formula, system, method, remark, reacting Hf-Cl distance at the transition state [Å], reacting Hf-Ru distance at the transition state [Å], reacting Cl-Ru distance at the transition state [Å]
clean ruthenium (0001) surface, "reaction HfCl4 → HfCl3* + Cl* at a full inhibitor layer of butylamine (bound by BuNH2 → C4H10N* + ½ H2; 2.5 per nm²), 1.57 nm² periodic slab model", r2SCAN+rVV10, "the inhibitors move aside, over an unknown barrier", 3.42, 2.95, 2.45